DFT results

With HSE06, we obtain for a nearest-neighbor Ge_C–B_C pair in cubic carbon [Fd-3m] (ground-state configuration in each charge state) a lowest principal value of the elastic dipole (positive if it expands the crystal) (charge +1, Fermi level at the valence band top) of 21.4 eV, a middle principal value of the elastic dipole (positive if it expands the crystal) (charge +1, Fermi level at the valence band top) of 41.2 eV and a highest principal value of the elastic dipole (positive if it expands the crystal) (charge +1, Fermi level at the valence band top) of 41.2 eV.